Simulation summary

r²SCAN predicts that Ge-doped BAs (F-43m, 3.12% of B sites substituted, 1.1×10²¹ cm⁻³) (neutral impurities periodically arranged on sites of -43m symmetry, cell dimensions from r2SCAN for the undoped crystal) (remark: not checked against measurements) has a mean Ge nearest-neighbour bond length of 2.315 Å, an off-centre displacement of germanium of 0.00 Å and an average nearest-neighbor distance of the replaced atom in the undoped crystal of 2.072 Å.